HSEsol run on Pd6AsS (Pmc21) finished: volumetric mass density = 10.24 g/cm3, decomposition energy ΔEd (compound minus competing phases) = 47 meV per atom
r2SCAN run on cesium scandium iridium germanide (CsScIr5Ge2) (P4/mmm) finished: volumetric mass density = 11.64 g/cm3, cohesion energy = 5.67 eV per atom, density of states at the Fermi energy = 1.004 per eV per atom
r2SCAN run on Sc4Zr3Ta4C8 (C2/m) (remark: the magnetic order is undecided) finished: magnetic moment = 0.05 μB/atom
DD-r2SCANH run on Si3C3H4 (Imm2) finished: theoretical band gap = 4.55 eV
r2SCAN run on titanium silicide (TiSi31) (I-43m) finished: volumetric mass density = 2.33 g/cm3, decomposition energy ΔEd (compound minus competing phases) = 117 meV per atom, cohesion energy = 4.60 eV per atom
G0W0 with spin-orbit coupling run on GaBAs2 (I-42d) finished: theoretical band gap = 1.58 eV
r2SCAN run on sodium lithium rhodium fluoride (Na15LiRh8F48) (P3) (remark: the magnetic order is undecided) finished: maximum on-site magnetic moment = 0.58 μ_B, saturation magnetisation μ_0M_s = 0.00 T, E(lowest non-FM order) − E(FM) = -1 meV per magnetic atom
r2SCAN run on lanthanum yttrium aluminum oxide (LaY2Al3O9) (Pnma) finished: magnetic moment = 0.00 μB/atom
r2SCAN+rVV10 run on Bi2ZnTe2S2 (R-3m), neutral missing Zn atom, Zn-rich finished: energy of formation = 2.86 eV
HSE06 run on copper molybdenum telluride (Cu2MoTe4) (I-42m) finished: theoretical direct band gap = 1.11 eV, theoretical Eg^SOC = 0.80 eV
DD-r2SCANH with spin-orbit coupling run on Al2TeO6 (P321) finished: theoretical band gap = 6.65 eV
r2SCAN run on lead indium ruthenium oxide (Pb3InRu4O14) (C2), no spin finished: atomic volume = 12.3 Å3/atom
r2SCAN run on CrAs (chromium arsenide) (P63/mmc) finished: magnetic moment = 0.00 μB/atom; vs observed: CrAs (zincblende, F-43m): saturation moment per atom 1.5 μB (film, 300 K, epitaxial on GaAs(001), field in plane, SQUID magnetometry)
r2SCAN+rVV10 run on titanium zinc antimonide (Ti6ZnSb) (P-6m2) finished: atomic volume = 16.8 Å3/atom
r2SCAN run on Ca2SnGeS4 (P31) finished: atomic volume = 23.7 Å3/atom
r2SCAN+rVV10, against HSE06's band edges run on magnesium aluminum sulfide (Mg2Al2S5) (P-3m1), Fe replacing Al finished: acceptor ionization energy = 1.13 eV, depth of the defect's deepest level from the nearer band edge = 1.13 eV